First-principles data

## CdY₂Ag (P4/mmm), -2.4% biaxial strain in the (001) plane
HISS results
density of states within about 0.2 eV of the Fermi level: 0.646 states/eV per atom
mean Fermi velocity: 4.992 10⁵ m/s
energy relative to the unstrained cell: 9.378 meV/atom
mean in-plane stress, positive in tension: -1.715 GPa

## In₂Al₂PAs₃ (P4̄m2), on the lattice of In2Al2PSb3
HSE06 results
calculated band gap: 0.51 eV

## ordered AlP₀.₂₅As₀.₇₅ (R3m)
MS-PBEl results
volume: 22.7 Å³ per atom

## Ti₄CN₃ (I4/mmm)
PBEsol results
density of states within about 0.2 eV of the Fermi level: 0.342 states/eV per atom
shear modulus (Hill average): 207.8 GPa
Young's modulus (Hill average): 504.0 GPa
elastic constant C11: 623.8 GPa
elastic constant C12: 139.2 GPa
elastic constant C13: 127.8 GPa